## As1 Mo1 (space group P-6m2, #187)
isotropic Eliashberg theory in PBEsol results
isotropic Migdal–Eliashberg critical temperature: 0.0 K

## I6 Li2 Te1 (space group R-3, #148)
r2SCAN+rVV10 results
smallest principal value of the conduction-band effective mass tensor: 1.68 m_0
electron effective mass in the heaviest direction: 3.76 m_0
conduction-band density of states effective mass: 8.74 m_0
interband spacing to the next-higher band at the electron band edge: 0.12 eV
smallest vertical gap to the next band up among states near the conduction band edge: 0.00 eV
smallest principal effective mass of holes: 1.66 m_0

## Ge1 Mg2 Pt1 (space group P6<sub>3</sub>/mmc, #194)
r²SCAN results
crystal density: 7.46 g/cm³
formation energy with respect to competing phases: 9 meV atom⁻¹
cohesive energy E<sub>c</sub>: 3.85 eV/atom
DOS at the Fermi level: 0.18 per eV per atom

## Hf1 Sb1 (space group Cmcm, #63)
r²SCAN results
volume: 22.9 Å^3/atom